Mn₂Ga₂S₅ (P3̄m1) was studied in v2-sregTM (remark: not the ground state), where its spin polarisation near the Fermi level equals 29.95 % and its largest spin moment on one atom equals 4.341 μB.
Sr₂Mn₂OSe₂F₂ (I4/mmm) (under an applied pressure of 12 GPa) was studied in LDA, where its spin polarisation near the Fermi level equals -10.51 % and its largest spin moment on one atom equals 3.507 μB.
GdSnC (P4/nmm) (using the GdSnO cell parameters) was studied in HSE06 (remark: doubtful), where its spin polarisation near the Fermi level equals 10.86 %.
Ti₄N (Pm3̄m) (using the Zr₄N cell parameters) was studied in r2SCAN, where its spin polarisation near the Fermi level equals -31.60 % and its largest spin moment on one atom equals 1.234 μB.
Au₂CrO₂ (P3̄m1) (under biaxial strain of +1% in the (0001) plane) was studied in AM05, where its spin polarisation near the Fermi level equals 87.42 % and its largest spin moment on one atom equals 2.209 μB.
Within vdW-DF2, Re₃Se₄Te₂ (P3̄m1) (remark: doubtful) is found to have a spin polarisation near the Fermi level of 61.52 % and a largest spin moment on one atom of 1.005 μB.
ZrCrAu₈ (P4/m) (using the ZrTiAu₈ cell parameters) was studied in LDA (remark: doubtful), where its spin polarisation near the Fermi level equals 44.67 %.
Within PBEsol, Ni₇Cu (Fm3̄m) (using the Pd₇Cu cell parameters) is found to have a spin polarisation near the Fermi level of -82.03 % and a largest spin moment on one atom of 0.765 μB.
FeIr₇ (Fm3̄m) (under an applied pressure of 5 GPa) was studied in AM05 (remark: not the ground state), where its spin polarisation near the Fermi level equals 25.73 % and its largest spin moment on one atom equals 2.576 μB.
CePdGa₆ (P4/mmm) was studied in r2SCAN, where its spin polarisation near the Fermi level equals 29.78 % and its largest spin moment on one atom equals 1.004 μB.
Within PBEsol, FeAl (Imma) (at 4 GPa) (remark: doubtful: the cells may differ in a second way, such as a distortion that only some of them made, so their differences needn't come from the stated change) is found to have a spin polarisation near the Fermi level of -15.73 %.
InCrO2 (R-3m) (+1% biaxial strain in the (11-20) plane) was studied in optB88-vdW (remark: doubtful), where its spin polarisation near the Fermi level equals 64.71 %.